Calculated properties

NiCr3(SO4)6 (R3) was studied in r2SCAN+U, where its K_0 equals 61 GPa.